First-principles data

(001)-oriented metaarsenic acid surface (P-1)
functional: r²SCAN+rVV10
surface energy γ: 0.3 J m⁻²

MgCo2Si (P4/mmm)
functional: DFT-r2SCAN
modulus of rigidity: 100 GPa
elastic modulus (E): 242 GPa

SnBi4Po7 (P-3m1)
functional: r²SCAN+rVV10
density ρ: 9.22 g/cm³
energy relative to the most stable decomposition products: 4 meV per atom
atomisation energy per atom: 2.72 eV atom⁻¹

(103)-oriented Fe2Ir3 surface (I4/mmm)
functional: DFT-r2SCAN
surface energy γ: 2.6 J m⁻²

Bi3ScO6 (R-3)
functional: GW (G0W0@r²SCAN)
calculated energy gap: 3.7 eV

In2GeSe (I-42d)
functional: DFT-HSE06
calculated energy gap: 0.4 eV

Sr3P14 (P21/c)
functional: DFT-r2SCAN
net magnetization: 0.0 μB per atom

beta-zirconium nitride chloride
functional: r²SCAN+rVV10
ΔH_f: -2.2 eV atom⁻¹

BaAgP (P63/mmc)
functional: r²SCAN+rVV10
density ρ: 5.95 g/cm³
energy relative to the most stable decomposition products: -62 meV per atom
atomisation energy per atom: 3.87 eV atom⁻¹

La2Pt2O7 (Fd-3m)
functional: DFT-HSE06
calculated minimum direct band gap: 2.92 eV

(210)-oriented MgTaOs2 surface (Fm-3m)
functional: DFT-r2SCAN
work function Φ: 4.3 eV

(0001)-oriented YCuPb surface (P63mc)
functional: DFT-r2SCAN
surface energy γ: 1.4 J m⁻²

LaFe2H6 (P6/mmm)
functional: DFT-r2SCAN
bulk modulus K: 96 GPa

Hf4NbC5 (R-3m)
functional: DFT-r2SCAN
ΔH_f: -1.0 eV atom⁻¹

Heusler Cu2TiIn (Fm-3m)
functional: DFT-r2SCAN
ΔH_f: -0.2 eV atom⁻¹

MgMoN2 (P63/mmc), species: H2O, start: crystal
functional: DFT-r2SCAN
energy released on H2O uptake: 1.80 eV per molecule
relative mass taken up as H2O in the first step: 12.2 %